formula & case & method & remark & result \\
\hline
gaseous In(NCO)3 & name: tris(isocyanato)indium & binary-encounter-Bethe (BEB) theory on G0W0 levels//ωB97X-D3(BJ) & this method missed its lab check & peak total electron-impact ionization cross section 17.1 Å² \\
gaseous InCl3(PH3) & name: trichloro(phosphine)indium & binary-encounter-Bethe (BEB) theory on Hartree-Fock orbitals with an ωB97M-V threshold & this method missed its lab check & peak total electron-impact ionization cross section 17.0 Å² \\
gaseous GeCl3(dmae) & name: trichloro(2-dimethylaminoethoxy)germane & binary-encounter-Bethe (BEB) theory on Hartree-Fock orbitals with an ωB97M-V threshold & this method missed its lab check & peak total electron-impact ionization cross section 24.8 Å² \\
gaseous PO2Br & name: bromodioxophosphorus & binary-encounter-Bethe (BEB) theory on G0W0 levels//ωB97X-D3(BJ) & this method missed its lab check & peak total electron-impact ionization cross section 9.09 Å² \\
gaseous Co(allyl)(CO)3 & name: (allyl)tricarbonylcobalt & binary-encounter-Bethe (BEB) theory on G0W0 levels//ωB97X-D3(BJ) & not checked against measurements & peak total electron-impact ionization cross section 20.7 Å²; electron energy at the peak of the ionization cross section 92 eV \\
gaseous AlF3(NHMe2) & name: (dimethylamine)trifluoroaluminium & binary-encounter-Bethe (BEB) theory on Hartree-Fock orbitals with an ωB97M-V threshold & this method missed its lab check & peak total electron-impact ionization cross section 11.7 Å² \\
gaseous TeO2Br & name: bromodioxotellurium & binary-encounter-Bethe (BEB) theory on G0W0 levels//ωB97X-D3(BJ) & this method missed its lab check & peak total electron-impact ionization cross section 11.3 Å² \\
gaseous YCl2(OSiMe3) & name: dichloro(trimethylsiloxo)yttrium & binary-encounter-Bethe (BEB) theory on Hartree-Fock orbitals with an ωB97M-V threshold & not checked against measurements & peak total electron-impact ionization cross section 23.1 Å²; electron energy at the peak of the ionization cross section 73 eV \\
gaseous AsF2 & name: arsenic difluoride & binary-encounter-Bethe (BEB) theory on G0W0 levels//ωB97X-D3(BJ) & this method missed its lab check & peak total electron-impact ionization cross section 5.64 Å² \\
gaseous BiMe3 & name: trimethylbismuth & binary-encounter-Bethe (BEB) theory on Hartree-Fock orbitals with an ωB97M-V threshold & this method missed its lab check & peak total electron-impact ionization cross section 14.1 Å² \\
gaseous AsMe2(tBu) & name: (tert-butyl)dimethylarsine & binary-encounter-Bethe (BEB) theory on Hartree-Fock orbitals with an ωB97M-V threshold & this method missed its lab check & peak total electron-impact ionization cross section 20.5 Å² \\
gaseous Zr(NMe2)4 & name: tetrakis(dimethylamido)zirconium (TDMAZ) & binary-encounter-Bethe (BEB) theory on G0W0 levels//ωB97X-D3(BJ) & not checked against measurements & peak total electron-impact ionization cross section 41.2 Å²; electron energy at the peak of the ionization cross section 72 eV \\